With LDA, we obtain for Sr2ZrSnO6 (space group Fm-3m) a density of 5.955 g/cm³, a mean distance to the nearest neighbour of 2.194 Å, a lattice constant a of 8.126 Å and a mean distance from Sr to its 12 nearest neighbours of 2.873 Å.
With r2SCAN, we obtain for AlGaMgO4 (space group Imma) a density of 4.433 g/cm³, a mean distance to the nearest neighbour of 1.936 Å, a lattice constant a of 5.766 Å, a lattice constant b of 5.841 Å, a lattice constant c of 8.230 Å and a mean distance from Mg to its 4 nearest neighbours of 1.957 Å.